| Compound | Space group | System | Method | Remark | Result |
|---|---|---|---|---|---|
| Pb5SnS6(1 1 0) surface | P2/m | slab thickness = 3.6 Å | MACE-MPA-0 (machine-learned potential) | - | surface energy γ 0.38 J/m2 |
| ZrNi2Si2 | I4/mmm | Ga incorporated on the Si sublattice, dopant: Ga, 10% | DFT (r2SCAN) | - | electronic DOS in a window of about ±0.4 eV centered on the Fermi energy 0.606 states/eV per atom |
| ScRuPtSn | I-4m2 | - | MS1 | - | electronic DOS in a window of about ±0.4 eV centered on the Fermi energy 0.261 states/eV per atom |
| HgGeSe | Pmn2_1 | - | DFT (r2SCAN) | doubtful: it relaxed to a cell whose proportions differ from the given one's by over 8% | bulk modulus B_0 18 GPa |
| Sr2GeNAs(0 1 0) surface | P2_1/m | slab thickness = 3.9 Å | DFT (r2SCAN) | - | calculated smallest valence-to-conduction band gap at the same k-point 0.952 eV |
| ZrPdSi(10-10) surface | P-62m | slab thickness = 11.4 Å | DFT (PBEsol) | - | work function 3.33 eV |
| ordered Hf0.5Ti0.5GeO4 | Pm | S incorporated on the O sublattice (site 1 of 8), dopant: S, 6.25% | HISS+SOC | - | calculated largest spacing between adjacent energy levels near the Fermi level 3.188 eV; calculated gap between the highest occupied and lowest unoccupied levels 3.188 eV |
| VCr4Al | F-43m | Fe incorporated on the Cr sublattice, 1 out of 16 | DFT (r2SCAN) | - | substitution energy E_sub 0.07 eV |